Calculated properties

monoclinic Ca6S5 (C2/m); DFT (r2SCAN); ΔHf: -2.2 eV per atom
tetragonal Ni6Fe5Mn (P4/mmm), Co atom occupying a Ni lattice site (CoNi) (site 1 of 3), 16.7% Co-doped; OFR2; DOS near EF (about ±0.4 eV): 0.815 states/eV per atom; spin polarization around the Fermi energy: -57.72 %; M_tot per cell: 22.54 Bohr magnetons; highest spin magnetic moment among all atomic sites: 3.542 Bohr magnetons